First-principles data

We ran r2SCAN on Si substituting for Al (next to 8 Al and 4 Ta) in Ta3Al5 (P4/mmm) (5% Si) and found that its D(E) averaged from about 0.4 eV below to about 0.4 eV above E$_{F}$ is 0.400 states/eV per atom.
When a NbYBa$_{2}$O$_{6}$(110) slab (#225) (12.0 Å thick film) is calculated with PBE, the ionization potential (IP) is 5.22 eV.
When Cu replacing Zn (CuZn) (site 1 of 2) in Zn$_{2}$MgO$_{3}$ (#156) (1 out of 8) is calculated with PBEsol, the ΔE$_{sub}$ is 2.55 eV.
We ran PBEsol on a Ta$_{2}$CN(11$\bar{2}$0) slab (#156) (4.8 Å thick film) and found that its D(E) averaged from about 0.2 eV below to about 0.2 eV above E$_{F}$ is 0.394 states/eV per atom.